| formula | symmetry | method | density of states within about 0.4 eV of the Fermi level [states/eV per atom] |
|---|---|---|---|
| TiTaCo3Cu | R3m | optB88-vdW | 1.339 |